Ba2V2O7 (P-1), (010) surface plane by band alignment (HSE06, as a correction to r²SCAN) -> electron barrier height Φe from cubic SiC calculated with HSE06 1.71 eV, hole barrier height Φh from cubic-phase SiC (HSE06) 1.31 eV, HSE06 barrier height min(Φe, Φh) from SiC (cubic) for the most stable surface orientation 1.31 eV
K4Mg2OSe3 (Cm), (101) surface by DFT (r2SCAN) -> E_surf 0.35 J m-2
GaO (Pbca), (111) surface plane by DFT (r2SCAN) -> E_surf 1.16 J m-2
Sc12Ti12Ta8C31 (Pm-3m) by DFT (r2SCAN) -> ΔHf -0.83 eV/atom